Calculated properties

Ca7GeTe8F48(10-14) surface (space group R3m)
functional: r²SCAN
surface energy: 0.3 J/m^2

monoclinic Nb12O29(20-1) surface
functional: r²SCAN
surface energy: 0.8 J/m^2